{"compound": "O-vacancy defect near the SiO2/Si0.25Ge0.75(001) interface, Si0.25Ge0.75 strain-free", "system": "at a depth of 2.9 Å in amorphous SiO2 from interface 2, 2-fold coordinated by Si", "method": "HSE06 hybrid DFT", "remark": "one site in one model; shallow levels aren't counted", "stable charge across the gap of Si0.25Ge0.75 [e]": 0.00}